At the HSE06 ΔSCF on r²SCAN+rVV10 geometries level, a surface Hf atom (bonded to 6 O, and to F of the adsorbate; 1.4 Å below the adsorbate-free surface's top heavy atom; one of 2 alike) beside reacted WF6 (split into F5W (on Hf and O) and F (on Hf)) on bare (-111) surface of monoclinic HfO2 (adsorbed at an areal density of 0.76/nm²) (remark: its lab check passed, but had no case like this; other products may be lower; less sure for a transition metal in a compound) shows a Hf 4f7/2 binding energy shift relative to the substrate peak of 0.16 eV.